ZrSiO4 (I41/amd), N on O's site next to Y on Zr's site, charge 0, spin 1, about Cs symmetry; r2SCAN on HSE06 geometries; summed spin population Σρ(N) 1.64 electrons; summed spin population Σρ(O) 0.38 electrons; summed spin population Σρ(Si) -0.01 electrons; summed spin population Σρ(Y) 0.01 electrons; summed spin population Σρ(Zr) -0.02 electrons
N₂OSi₂ (Cmc2₁), vanadium-on-silicon substitution, net charge -1, spin quantum number 1, approx. C1 local symmetry; DD-PBE0 on HSE06 geometries; summed spin population Σρ(N) 0.09 electrons; summed spin population Σρ(O) 0.03 electrons; summed spin population Σρ(Si) 0.05 electrons; summed spin population Σρ(V) 1.84 electrons
anatase (O₂Ti), complex formed by a nitrogen-on-oxygen substitution and a nitrogen-on-oxygen substitution, Q = +1, S = 1/2, point group ~Cs; PBEsol on HSE06 geometries (remark: this charge is never the stable one); summed spin population Σρ(N) 0.55 electrons; summed spin population Σρ(O) 0.09 electrons; summed spin population Σρ(Ti) 0.36 electrons
cubic O₃Y₂, complex formed by a nitrogen-on-oxygen substitution and an oxygen vacancy, defect charge +2, electron spin 1/2, point symmetry ~C1; r2SCAN on HSE06 geometries; summed spin population Σρ(N) 0.85 electrons; summed spin population Σρ(O) 0.12 electrons; summed spin population Σρ(Y) 0.03 electrons